| compound | symmetry | system | functional | remark | theoretical Eg [eV] | observed |
|---|---|---|---|---|---|---|
| DyCo2Ge2 | #139 | - | HSE06 hybrid DFT | - | 0.00 | - |
| HgIn4P4S | #160 | (11-20) surface, 4.2 Å thick film | N12-SX | - | 2.62 | - |
| GaAl3As2P2 | #6 | - | GW (G0W0 from PBE) | - | 1.95 | - |
| AgBC4PN3 | R3m | - | DFT (PBEsol) | - | 3.66 | - |
| Cu3O2F2 | #14 | (0 1 0) surface, 6.0 Å thick film | HSE06 hybrid DFT | - | 2.89 | - |
| LaSb2 | #14 | (0 1 0) surface, 10.9 Å thick film | HISS | - | 0.00 | bulk LaSb2 (Cmce): band gap 0 eV (a metal, no gap) |
| MnFe3Ni2 | #99 | - | HSE12s | - | 0.00 | - |
| FeCo4Pd5PtCu | #6 | - | HSE06 hybrid DFT | doubtful: the cell isn't fully relaxed | 0.00 | - |
| Ag3Te | #194 | (0001) surface, 4.7 Å thick film | r2SCAN meta-GGA | - | 0.15 | - |
| LaPTe | - | (010) film, film thickness ~8 Å, plane indexed on the ordered lattice | r2SCAN meta-GGA | - | 0.21 | - |
| Ti4In3 | - | (0001) film, t_film ≈ 12 Å, surface ∥ parent {0001}_hex, Zn replacing the outermost In | HSE06 hybrid DFT | - | 0.00 | - |
| BaCuBiAs | #129 | (1 0 0) surface, 4.4 Å thick film | vdW-DF2 | - | 0.00 | - |
| TaB2 | #141 | (1 0 0) surface, 4.8 Å thick film | HISS | - | 0.00 | bulk TaB2 (P6/mmm): band gap 0 eV (metallic, no gap) |
| Cs2Rb2K4Pd3PtTe8 | #1 | - | RS-DDH | - | 1.32 | - |
| Zr3CoGe2 | #62 | (1 0 0) surface, 16.0 Å thick film | HSEsol | - | 0.00 | - |
| Cu2HfS2Se | #12 | (0 0 1) surface, 13.3 Å thick film | HSE06 hybrid DFT | - | 1.56 | - |